{"formula": "Sc2NS", "sg": "P63/mmc, no. 194", "xc": "LDA", "ΔEf [eV/atom]": -2.2}